Calculated properties

ZrMn2B2 in I4/mmm by DFT-LDA -> magnetic moment 0.41 μB/atom
SrTa2Nb2O6 in P4/mmm by HSE06 hybrid DFT -> density of states within about 0.4 eV of the Fermi level 0.140 states/eV per atom
Ti4NiAgAl6 in Imm2, neutral Ni_Al center (site 4 of 6), supercell of 24 atoms by DFT-LDA -> density of states within about 0.4 eV of the Fermi level 0.764 states/eV per atom
AuInBi(10-10) slab in P63mc, 7.8 Å thick film by r2SCAN meta-GGA -> surface energy 0.43 J/m2
ordered W0.5Mo0.5(010) slab in Amm2, 8.9 Å thick film by AM05 (remark: doubtful) -> density of states within about 0.2 eV of the Fermi level 0.879 states/eV per atom
Hf2NbAl in Cmcm, neutral H_i center, supercell of 32 atoms by r2SCAN meta-GGA -> largest shift of a host atom 0.069 Å
Ca2TiRh4As3 in P-4m2, neutral Rh_i center, 30-site supercell, all Δμ = 0 relative to the elemental phases by optB88-vdW (remark: doubtful: it includes the strain energy of another functional's geometry) -> formation energy 1.47 eV
Cs5CuBi2 in R-3m, neutral Bi_Cu center, supercell of 32 atoms by r²SCAN+D4 -> net spin moment of the cell 2 μB, largest spin moment on one atom 0.368 μB
Hf5AgSn3 in P63/mcm, Ti_Hf center (7-fold site), 1 of 20 replaced by GGA-PBEsol -> substitution energy 0.10 eV
SrMgLaIn(110) slab in F-43m, 14.0 Å thick film by HSE03 -> calculated band gap 0.00 eV
CrIr4 in I4/m by GGA-PBEsol (remark: without LO-TO splitting) -> highest zone-center phonon 217 cm-1
MgRh2Ga4 in P42/mnm by MVS -> density of states within about 0.4 eV of the Fermi level 0.371 states/eV per atom
GaAl4N2P3 in I-4m2, Hg_Al center (site 1 of 2), 1 of 20 replaced by r2SCAN meta-GGA -> lattice constant a 3.571 Å, lattice constant c 25.04 Å, mean distance from the doped site to its 2 nearest neighbours 2.447 Å, change in volume per atom 1.328 %
Ca5Pd2(001) slab in C2/c, 11.3 Å thick film by r²SCAN+D3(BJ)-ATM -> surface energy 0.85 J/m2
Zr3AuC in Cmcm by HSE06 hybrid DFT -> density of states within about 0.2 eV of the Fermi level 0.427 states/eV per atom
Sr2Pt2In in C2/c, (100) surface, 14.9 Å film by GGA-PBEsol -> work function 2.92 eV
Cs2CaCd2S4 in C2/m, neutral V_Cd center, supercell of 36 atoms by GGA-PBEsol (remark: doubtful: it relaxed to a cell whose proportions differ from the given one's by over 8%) -> net spin moment of the cell 1.347 μB, largest spin moment on one atom 0.410 μB
Mg11MnB4N12 in Amm2, two widely spaced dopants by MS-PBEl -> net spin moment of the cell 10 μB, largest spin moment on one atom 4.255 μB
AlNbO4 in P2, F_O center (site 4 of 6), 1 of 24 replaced by r2SCAN meta-GGA (remark: doubtful: differences from other cells or methods may come from unequal k-meshes, smearings or other settings) -> largest spin moment on one atom 0.370 μB
RuCd6 in Fm-3m by PET-OMat-S (machine-learned potential) -> formation energy 0.06 eV/atom
NbAsSe5 in P21/m, atomically thin sheet, number of layers: 1 by DFT-LDA -> density of states within about 0.2 eV of the Fermi level 0.384 states/eV per atom
double perovskite Cs2AgAuCl6(100) slab in I4/mmm, 14.4 Å thick film by vdW-DF3-opt2 -> electron affinity 5.21 eV
SrSeO3(100) slab in Pnma, 12.5 Å thick film by r²SCAN+D3(BJ)-ATM -> surface energy 0.44 J/m2
Ni4Cu3Al in Pmm2 by r2SCAN meta-GGA -> density of states within about 0.4 eV of the Fermi level 0.753 states/eV per atom
TaMo8 in I4/mmm, (100) surface, 9.4 Å film by GGA-PBEsol -> work function 4.05 eV
PbSnS2(010) slab in C2/m, 8.2 Å thick film by r2SCAN meta-GGA -> surface energy 0.09 J/m2
ordered CdS0.2Se0.4Te0.4(010) slab in Cm, 8.8 Å thick film by HSE06 hybrid DFT -> electron affinity 3.86 eV
HfPdAgIn(110) slab in F-43m, 11.6 Å thick film by DFT-LDA -> density of states within about 0.2 eV of the Fermi level 0.613 states/eV per atom
Co3NiCu10 in C2 by GGA-PBEsol -> density 9.350 g/cm³, mean distance to the nearest neighbour 2.463 Å, lattice constant a 4.351 Å, lattice constant b 17.50 Å, lattice constant c 4.351 Å, β of the conventional cell 111.0 °
Ga7P5Sb2 in Cm by r²SCAN0 -> calculated widest gap near the Fermi level 1.453 eV, calculated gap between filled and empty levels 1.453 eV
Ti4BiN2S(11-20) slab in P-6m2, 8.0 Å thick film by GGA-PBEsol -> surface energy 1.61 J/m2
VTi3C3N in R3m by GGA-PBEsol -> density of states within about 0.4 eV of the Fermi level 0.333 states/eV per atom